Simulation summary

silver mercury tin selenide (Ag<sub>4</sub>Hg<sub>3</sub>Sn<sub>2</sub>Se<sub>9</sub>) (space group P1); HSE06; hole Fermi surface complexity factor (HSE06) 1.0; HSE06 hole effective mass along the lightest direction 0.42 m_0; HSE06-calculated hole mass m<sub>h</sub> along the highest-mass direction 2.62 m_0; minimum vertical separation between the two highest valence bands near the VBM (HSE06) 0.08 eV; assured HSE06 complexity factor for holes 1.0; assured HSE06 hole DOS effective mass 0.87 m_0
barium rhodium phosphide (BaRh<sub>5</sub>P<sub>2</sub>) (space group Immm); r2SCAN; rigidity modulus 63 GPa; E-modulus 164 GPa
Y8Si11 (space group Imm2), (011) surface; r2SCAN; surface energy γ 1.14 J/m^2
RbMo₃Te₃ (rubidium molybdenum telluride) (space group P6₃/m); r2SCAN; net magnetic moment μ 0.00 μB per atom